Simulation summary

vdW-DF-cx run on Rb2RuO2Cl4 (I4/mmm) finished: computed energy gap = 1.4 eV
HSE12s run on ZrSi2 (Cmmm) finished: computed energy gap = 0.0 eV; vs measured: ZrSi2 (phase not stated): band gap 0 eV (metallic, no gap)
hybrid DFT (HSE06) run on Ba3STe2 (I4/mmm) finished: computed energy gap = 2.2 eV
hybrid DFT (HSE06) run on MoNi (Pmma) finished: computed energy gap = 0.0 eV
optB88-vdW run on La2Ag2O5 (C2/m) finished: computed energy gap = 0.0 eV
TPSS run on PbWO3 (Pm-3m) finished: computed energy gap = 0.0 eV
GW (G₀W₀@PBEsol) run on CsKRb2Ag4Te4 (I4mm) finished: computed energy gap = 1.5 eV
DFT (r2SCAN) run on Ta2WMoP4 (P-6m2) finished: computed energy gap = 0.0 eV
DFT (PBEsol) run on Sc3NiAl4 (Im-3m) finished: computed energy gap = 0.0 eV
HSE06@PBE run on SiSe2 (I-42d), fixed GeSe2 cell finished: computed energy gap = 3.2 eV; vs measured: unstrained SiSe2 (phase not stated): band gap 2.4 eV
HSEsol run on PdAl2 (Fm-3m) finished: computed energy gap = 0.0 eV
HSE06+D3(BJ) run on AuCdI3 (C2/m) finished: computed energy gap = 2.1 eV